r2SCAN meta-GGA predicts that orthorhombic IrTa (Pmma) has a crystallographic density D_x of 19.55 g cm⁻³, an energy relative to competing phases of 10 meV atom⁻¹, an atomisation energy per atom of 8.18 eV atom⁻¹ and a density of states at the Fermi level of 0.71 per eV per atom.
r2SCAN meta-GGA gives VRu4Ga3 (R-3m) a crystallographic density D_x of 10.29 g cm⁻³, an energy relative to competing phases of 8 meV atom⁻¹, an atomisation energy per atom of 5.24 eV atom⁻¹ and a density of states at the Fermi level of 0.53 per eV per atom.
r2SCAN meta-GGA gives BaZn2O3 (Cmc21) a crystallographic density D_x of 5.87 g cm⁻³, an energy relative to competing phases of 8 meV atom⁻¹ and an atomisation energy per atom of 4.30 eV atom⁻¹.
r2SCAN+rVV10 gives Cu2HgSnTe3S (Cm) a crystallographic density D_x of 6.53 g cm⁻³, an energy relative to competing phases of 35 meV atom⁻¹ and an atomisation energy per atom of 3.08 eV atom⁻¹.
r2SCAN+U+rVV10 predicts that rhombohedral Co10Ge3O16 (R-3m) has a crystallographic density D_x of 5.99 g cm⁻³ and an energy relative to competing phases of -8 meV atom⁻¹.
r2SCAN meta-GGA gives monoclinic Ag2RuSc8 (C2/m) a crystallographic density D_x of 4.76 g cm⁻³, an energy relative to competing phases of 23 meV atom⁻¹, an atomisation energy per atom of 4.28 eV atom⁻¹ and a density of states at the Fermi level of 0.36 per eV per atom.
DFT (PBEsol) predicts that tetragonal NbSiZr (I4/mmm) has a crystallographic density D_x of 6.65 g cm⁻³, an energy relative to competing phases of -32 meV atom⁻¹ and a density of states at the Fermi level of 0.45 per eV per atom.
r2SCAN meta-GGA gives rhombohedral C3Ta2Zr2 (R-3m) a crystallographic density D_x of 10.28 g cm⁻³, an energy relative to competing phases of 6 meV atom⁻¹, an atomisation energy per atom of 8.03 eV atom⁻¹ and a density of states at the Fermi level of 0.23 per eV per atom.
r2SCAN meta-GGA predicts that tetragonal Au4Ba3La (P4/mmm) has a crystallographic density D_x of 9.13 g cm⁻³, an energy relative to competing phases of 33 meV atom⁻¹, an atomisation energy per atom of 3.75 eV atom⁻¹ and a density of states at the Fermi level of 0.81 per eV per atom.
r2SCAN meta-GGA predicts that wurtzite magnesium sulfide has a crystallographic density D_x of 2.06 g cm⁻³, an energy relative to competing phases of 23 meV atom⁻¹ and an atomisation energy per atom of 3.99 eV atom⁻¹. In experiments on MgS (Fm-3m), the density is 2.68 g/cm³ (pycnometry) and the cohesive energy is 4 eV per atom (from formation heats).
r2SCAN+rVV10 predicts that B3 calcium telluride has a crystallographic density D_x of 3.19 g cm⁻³, an energy relative to competing phases of 330 meV atom⁻¹ and an atomisation energy per atom of 3.96 eV atom⁻¹. Experiment gives CaTe (B1, Fm-3m) a density of 4.33 g/cm³. Experiment gives CaTe (Fm-3m) a cohesive energy of 662 kJ/mol (heats of formation).
r2SCAN+rVV10 predicts that zinc-blende ZnS (F-43m) has a crystallographic density D_x of 4.18 g cm⁻³, an energy relative to competing phases of -571 meV atom⁻¹ and an atomisation energy per atom of 3.34 eV atom⁻¹. When it is measured, the density is 4.088 g/cm³ (sphalerite, at STP) and the cohesive energy is 609 kJ/mol (zinc blende).